Calculated properties

compound	system	method	remark	result
clean β-Si₃N₄(0001) surface	surface N atom (bonded to 2 Si, and to C of the adsorbate; 0.4 Å below the adsorbate-free surface's top heavy atom) beside intact adsorbed acetylacetone (enol), coverage 0.67 per nm²	PBEsol ΔSCF on r2SCAN+rVV10 geometries	its lab check passed, but had no case like this; the surface is metastable, as it has a lower form; at best metastable, as a reacted form is lower	core-level N 1s binding energy (from the vacuum level of the adsorbate-free surface, calibrated to one measured line) 403.52 eV; core-level N 1s binding-energy shift (relative to the substrate's own line) 0.71 eV
α-cristobalite SiO₂(101) slab with single (Q3) silanols at a coverage of 4.9 nm⁻²	N atom (in C2H9N2Si; bonded to H, N and Si) of the adsorbed product of the step O-SiMe2(NMe2)* + N2H4 → O-SiMe2(NHNH2)* + HNMe2 (earlier: SiMe2(NMe2)2 binds at O-H and loses NMe2 as HNMe2), coverage 0.61 per nm²	PBEsol ΔSCF on r2SCAN+rVV10 geometries	its lab check passed, but had no case like this; the product may have lower forms	core-level N 1s binding energy (from the vacuum level of the adsorbate-free surface, calibrated to one measured line) 405.06 eV